Simulation summary

The reaction AlMe3 → AlMe2* + Me* (dissociative adsorption) on unpassivated Pt(111) surface (surface cell area 1.07 nm²) was studied in r²SCAN+rVV10 (remark: its electronic state is in doubt; other bonds change too; the saddle covers only a later part of the step), where its Al-C distance at the transition state (a bond that the reaction breaks) equals 2.86 Å and its lower bound on the transition state's imaginary frequency equals 88 cm-1.